[r2SCAN+rVV10] organosilicate glass (SiCOH) with 25% of the bridging O atoms replaced by CH2 (Si32C16O48H32 supercell), reaction Si-C + HCl → Si-Cl + H-C of one molecule with one Si-C bond, at one 1.87 Å bond picked for a low transition state, with the attacked Si bonded to 2 O and 2 C, and the leaving C to 2 H and 2 Si at angles of 109°, 110° and 111° to the bond (remark: this method missed its lab check on reaction energies; the glass is a bond-switching model): product-state energy with the free molecule plus empty glass as the zero of energy (negative = more stable) = -0.07 eV
[binary-encounter-Bethe (BEB) theory on Hartree-Fock orbitals with an ωB97M-V threshold] gaseous PH2(SMe), name: (methanethiolato)phosphine (remark: not checked against measurements): electron-impact total ionization cross section (TICS) at 70 eV = 10.9 Å², electron-impact total ionization cross section (TICS) at 100 eV = 10.3 Å², electron-impact total ionization cross section (TICS) at 200 eV = 7.74 Å², electron-impact total ionization cross section (TICS) at 500 eV = 4.35 Å², electron-impact total ionization cross section (TICS) at 1000 eV = 2.59 Å²